Formula	Space group	Case	Functional	Result
LaSF	Pnma	O_F, 1 in 8	DSH	theoretical gap between the highest occupied and lowest unoccupied levels 2.806 eV; total magnetic moment per cell 1 Bohr magnetons; maximum local spin moment 0.460 Bohr magnetons
P2S3	Pmn21	nanosheet, 3 layers	HSE12s	VBM depth below vacuum 6.75 eV
titanium nickel antimonide (Ti2Ni9Sb)	P4/mmm	Si_Sb, 1 in 4	hybrid DFT (HSE06)	substitution energy -0.93 eV
intermetallic LaZn2Al2	I4/mmm	Hg_Al, 1 in 10	r2SCAN+SOC	substitution energy 0.27 eV
niobium vanadium sulfide (Nb3VS6)	P6322	Cr_V, 1 in 4	hybrid DFT (HSE06)	total magnetic moment per cell 9.08 Bohr magnetons; maximum local spin moment 2.889 Bohr magnetons
CdMg5O6	Cm	-	MACE-MPA-0+D3(BJ) (machine-learned potential)	formation energy from the elements -2.54 eV/atom
Sc4TiO4Se4	C2/m	-	SevenNet-0 (machine-learned potential)	average volume per atom 16.8 Å3/atom
intermetallic BaCu2In	R-3m	V_Cu⁰, 32-atom cell, from the pure elements	SevenNet-0 (machine-learned potential)	E_form 0.21 eV